Simulation summary

RPA@PBEsol//r²SCAN+rVV10 gives AlMe3 adsorbed on Ge(100)-(2×1), with one OH and one H on each dimer, and every OH on the same side of the row (coverage 0.78 per nm², intact) (remark: not checked against measurements; counts from the monomer, though the vapour can be largely dimers; at best metastable, as a reacted form is lower in r2SCAN+rVV10) an Ead (negative values indicate attraction to the surface) of -1.33 eV.

rev-vdW-DF2//r²SCAN+rVV10 predicts that TaF5 adsorbed on Si(111)-(1×1)-H with monolayer H termination of the top Si atoms (coverage 0.87 per nm², intact) (remark: not checked against measurements; counts from the monomer, though the vapour can be largely dimers) has an Ead (negative values indicate attraction to the surface) of -0.40 eV.

r²SCAN+rVV10//rev-vdW-DF2 predicts that CH2CCH2 adsorbed on Ir(211) (remark: the same calculation in rev-vdW-DF2 missed its lab check) has an adsorption energy, with more negative values meaning stronger binding of -3.35 eV and an energy of formation from CH4(g) and H2(g) of 1.85 eV.

r²SCAN+rVV10 gives adsorbed NbCl5 on the Si0.5Ge0.5(100)-2×1 surface with singly H-terminated dimers (one H per dimer atom) (coverage 0.82 per nm², intact) (remark: not checked against measurements; one random arrangement of the alloy) an Ead (negative values indicate attraction to the surface) of -0.78 eV.

rev-vdW-DF2 gives AlCpCl2 adsorbed on Al-terminated RuAl(100) (remark: this method missed its lab check) an adsorption energy, with more negative values meaning stronger binding of -2.45 eV and a formation energy relative to Al(s), CH4(g), HCl(g) and H2(g) of 1.20 eV.

RPBE-D3//r²SCAN+rVV10 predicts that HCOOH adsorbed on fluorinated monoclinic HfO2(001), with 7.6 bridging F per nm² (coverage 0.95 per nm², intact) (remark: not checked against measurements; one of several forms of this termination; the surface is metastable, as it has a lower form) has an Ead (negative values indicate attraction to the surface) of -1.11 eV.

RPBE-D3//r²SCAN+rVV10 predicts that BF3 adsorbed on β-Si3N4(0001) with 6.0 NH2 and 6.0 NH per nm² (coverage 0.67 per nm², intact) (remark: not checked against measurements) has an Ead (negative values indicate attraction to the surface) of -1.31 eV.

RPBE-D3//r²SCAN+rVV10 gives AlMeCl2 adsorbed on amorphous Al2O3 with 7.2 OH per nm² (coverage 0.90 per nm², intact) (remark: not checked against measurements; one small patch, and a learned potential made the glass; counts from the monomer, though the vapour can be largely dimers; the surface is metastable, as it has a lower form) an Ead (negative values indicate attraction to the surface) of -2.23 eV.

RPA@PBEsol//r²SCAN+rVV10 predicts that the HF/C54-TiSi2(001) adsorption system with a bare substrate (coverage 0.64 per nm², intact) (remark: not checked against measurements; the thin slab distorts; the surface is metastable, as it has a lower form) has an Ead (negative values indicate attraction to the surface) of -0.42 eV.

HSE06-D3//r²SCAN+rVV10 predicts that EtI adsorbed on amorphous SiO2 with 4.1 Si-CH3 per nm² (coverage 0.69 per nm², intact) (remark: not checked against measurements; one small patch, and a learned potential made the glass) has an Ead (negative values indicate attraction to the surface) of -0.66 eV.

r²SCAN+rVV10//rev-vdW-DF2 gives SiBr4 adsorbed on Si-terminated tetragonal WSi2(112) (remark: the same calculation in rev-vdW-DF2 missed its lab check) an adsorption energy, with more negative values meaning stronger binding of -0.54 eV and a formation energy taking HBr(g), SiH4(g) and H2(g) as reference states of -3.68 eV.

vdW-DF2 predicts that butanal adsorbed on TiN(111), with a full layer of NH in the places of the next N (coverage 1.08 per nm², intact) (remark: not checked against measurements; an idealized termination) has an Ead (negative values indicate attraction to the surface) of -0.46 eV.

rev-vdW-DF2//r²SCAN+rVV10 predicts that HCHO adsorbed at the bare (101) facet of anatase-phase TiO2 (coverage 0.86 per nm², intact) has an Ead (negative values indicate attraction to the surface) of -0.87 eV.

HSE06-D3//r²SCAN+rVV10 predicts that adsorbed SiHCl3 on the hydroxylated (-111) surface of monoclinic ZrO2, with 4.5 bridging OH groups per nm² (coverage 0.75 per nm², intact) (remark: not checked against measurements; at best metastable, as a reacted form is lower in r2SCAN+rVV10; a bond of the surface opens) has an Ead (negative values indicate attraction to the surface) of -2.55 eV.

RPBE//rev-vdW-DF2 predicts that C2H4 adsorbed on the Mo(111) surface (remark: the same calculation in rev-vdW-DF2 missed its lab check) has an adsorption energy, with more negative values meaning stronger binding of -0.80 eV and an energy of formation from CH4(g) and H2(g) of 1.63 eV.

optB88-vdW//rev-vdW-DF2 gives the cyclo-C(CH2CH3)CH2CH2CH2CH adsorption structure on Rh(111) (remark: the same calculation in rev-vdW-DF2 missed its lab check) an adsorption energy, with more negative values meaning stronger binding of -1.43 eV and an energy of formation from CH4(g) and H2(g) of 4.45 eV.

rev-vdW-DF2 predicts that SiH3(NMe2) adsorbed on bare NiAl(110) (coverage 1.08 per nm², intact) (remark: the same calculation in r2SCAN+rVV10 missed its lab check) has an Ead (negative values indicate attraction to the surface) of -1.64 eV.

rev-vdW-DF2 predicts that SiH(NMe2)3 adsorbed on Ru(0001), with a full layer of H in fcc hollows (coverage 0.99 per nm², intact) (remark: not checked against measurements) has an Ead (negative values indicate attraction to the surface) of -0.66 eV.

vdW-DF2 predicts that SiH2(NMe2)2 adsorbed on bare Co(0001) (coverage 1.19 per nm², intact) (remark: the same calculation in r2SCAN+rVV10 missed its lab check; at best metastable, as a reacted form is lower in r2SCAN+rVV10) has an Ead (negative values indicate attraction to the surface) of -1.14 eV.

rev-vdW-DF2 predicts that ScCp2Cl adsorbed on Sc/Si-terminated ScSi(010) (axes c < a < b) (remark: this method missed its lab check) has an adsorption energy, with more negative values meaning stronger binding of -2.46 eV and a formation energy relative to Sc(s), CH4(g), HCl(g) and H2(g) of 5.19 eV.

rev-vdW-DF2 predicts that CH3CHCH2 on Hf/N-terminated HfN(100) (remark: this method missed its lab check; the program warned about an electronic state) has an adsorption energy, with more negative values meaning stronger binding of -0.93 eV and an energy of formation from CH4(g) and H2(g) of 1.90 eV.

RPBE//rev-vdW-DF2 predicts that Si3H8 on Ni-terminated delta-Ni2Si(100) (axes b < a < c) (remark: the same calculation in rev-vdW-DF2 missed its lab check; an adsorbate has partly split) has an adsorption energy, with more negative values meaning stronger binding of -2.22 eV and an energy of formation from SiH4(g) and H2(g) of -2.02 eV.

optB88-vdW//rev-vdW-DF2 gives Al(CH3)F2 on Al/Co-terminated CoAl(110) (remark: the same calculation in rev-vdW-DF2 missed its lab check; some starts fell apart, so it may be short-lived) an adsorption energy, with more negative values meaning stronger binding of -1.74 eV and a formation energy relative to Al(s), CH4(g), HF(g) and H2(g) of -4.09 eV.

rev-vdW-DF2 gives the ethanethiol/Cu(100) adsorption system with a bare substrate surface (coverage 0.99 per nm², intact) (remark: the same calculation in r2SCAN+rVV10 missed its lab check) an Ead (negative values indicate attraction to the surface) of -0.85 eV.

rev-vdW-DF2 predicts that SiH3F adsorbed on the Si-terminated Mo3Si(110) surface (remark: this method missed its lab check) has an adsorption energy, with more negative values meaning stronger binding of -1.56 eV and a formation energy taking HF(g), SiH4(g) and H2(g) as reference states of -2.66 eV.